compound  symmetry  case  theory  remark  formation enthalpy [eV/atom]
Ba6SiGeO2  I-42m  -  LAK  doubtful: it includes the strain energy of another functional's geometry  -1.39
Cs2MgSnTe4  I-42m  -  HSE06  -  -0.89
HfSeHBr  R3m  sheet, 1-layer  rVV10  -  -1.10
Zn4Si4Bi6SbP  P1  -  PBEsol  -  0.17
GaTaO4  Pnc2  -  r2SCAN  -  -2.66
Fe2Au4Pd3  C2/m  -  r2SCAN  -  -0.08
BaLaSiGe  Cmc2_1  -  r2SCAN  -  -0.73
Pd4Cu3Al2  P-3m1  -  r2SCAN  -  -0.54
BaSr3Cu2Si4O14  Cm  -  HSE06  -  -2.71
Mg2Si2P3As  C2  -  MACE-MPA-0 (machine-learned potential)  -  -0.41
Mg6Zn2S3O2SeTe2  Pmm2  -  MS0  doubtful: it includes the strain energy of another functional's geometry  -1.26
rock-salt ScSe  -  -  HSE06  doubtful: it includes the strain energy of another functional's geometry  -1.74
LaScZn2  P4/mmm  -  PBEsol  -  -0.30
ScPt2Ge  Cmcm  -  r2SCAN  -  -1.05
Yb2Ni4As3P  Amm2  -  HSE06  -  -0.80
YGe  I41/amd  -  HSE06  doubtful: it includes the strain energy of another functional's geometry  -0.96